Simulation summary

[HSE (33% exact exchange) defect energies in mass action] GaAs:Be (10% GaP, [Be] = 10^15.4 cm⁻³, growth temperature 800 °C, anion share 0.55) (remark: an upper limit): decimal logarithm of the compensation charge density in cm⁻³ = 12
[VASP (PBEsol)] Be-doped CuGaS₂ (10^19.5 cm⁻³) grown at 600 °C with an anion share of 1 and a Cu share of 0.9: decimal logarithm of the compensation charge density in cm⁻³ = 17.49, supersaturation in energy terms = -0.122 eV
[VASP (PBEsol with hybrid band edges)] Na-doped SnS (10^18.56 cm⁻³) grown at 300 °C with an anion share of 1 (remark: an upper limit): decimal logarithm of the compensation charge density in cm⁻³ = 12
[VASP (PBEsol with hybrid band edges)] Cu₂O doped to 10^16 cm⁻³ with nitrogen, grown at 1100 °C in 10^0 bar of hydrogen with the anion chemical potential a fraction 0.55 of the way from the anion-poor to the anion-rich limit, and subsequently annealed at 600 °C (remark: hydrogen from H2 or its compound with the anion, whichever gives it the lower chemical potential): decimal logarithm of the compensation charge density in cm⁻³ = 19.68, log₁₀ of the solubility C_sol in cm⁻³ = 15.88, supersaturation in energy terms = 0.0319 eV
[HSE (25% exact exchange, 33% in cubic BN) defect energies in mass action] Be-doped BAs (10^18.75 cm⁻³) grown at 900 °C with an anion share of 0.1 (remark: an upper limit): decimal logarithm of the compensation charge density in cm⁻³ = 12
[HSE (25% exact exchange in Si, 33% in Ge) defect energies with mass action] silicon alloyed with 28% germanium and grown at 700 °C with 10^19.45 gallium atoms per cubic centimeter (remark: an upper limit): decimal logarithm of the compensation charge density in cm⁻³ = 12
[our DFT code (r2SCAN)] GaAs doped to 10^18 cm⁻³ with zinc, grown at 1000 °C in 10^−3.5 bar of hydrogen with the anion chemical potential a fraction 0 of the way from the anion-poor to the anion-rich limit, and subsequently annealed at 350 °C (remark: an upper limit): decimal logarithm of the compensation charge density in cm⁻³ = 12
[VASP (PBEsol with hybrid band edges)] Nb-doped MoS₂ (10^18.3 cm⁻³) grown at 480 °C with an anion share of 0.7 (remark: an upper limit): decimal logarithm of the compensation charge density in cm⁻³ = 12
[our DFT code (r2SCAN)] InP doped to 10^17.05 cm⁻³ with magnesium, grown at 600 °C in 10^−4 bar of hydrogen with the anion chemical potential a fraction 0.7 of the way from the anion-poor to the anion-rich limit, and subsequently annealed at 600 °C (remark: an upper limit): decimal logarithm of the compensation charge density in cm⁻³ = 12
[HSE06 defect energies in mass action] Nb-doped WSe₂ (10^19.8 cm⁻³) grown at 600 °C with an anion share of 0.1 (remark: an upper limit): decimal logarithm of the compensation charge density in cm⁻³ = 12
[our DFT code (r2SCAN)] Ga-doped Ge (10^19 cm⁻³) grown at 900 °C (remark: an upper limit): decimal logarithm of the compensation charge density in cm⁻³ = 12
[our DFT code (r2SCAN)] diamond (C) doped with beryllium to 10^19.3 cm⁻³ at a growth temperature of 1700 °C (remark: an upper limit): decimal logarithm of the compensation charge density in cm⁻³ = 12
[HSE (33% exact exchange) defect energies in mass action] GaAs, doped with 10^17 cm⁻³ Be, grown at 650 °C with anion share 0.4 and 10^−1 bar of hydrogen, annealed at 550 °C (remark: an upper limit): decimal logarithm of the compensation charge density in cm⁻³ = 12
[our DFT code (r2SCAN)] InP, doped with 10^16.72 cm⁻³ Zn, grown at 850 °C with anion share 0.48 (remark: an upper limit): decimal logarithm of the compensation charge density in cm⁻³ = 12
[our DFT code (r2SCAN)] AlSb, doped with 10^18.1 cm⁻³ Be, grown at 600 °C with anion share 0.55 (remark: an upper limit): decimal logarithm of the compensation charge density in cm⁻³ = 12
[VASP (PBEsol with hybrid band edges)] Na-doped SnSe (10^18.35 cm⁻³) grown at 300 °C with an anion share of 0.98 (remark: an upper limit): decimal logarithm of the compensation charge density in cm⁻³ = 12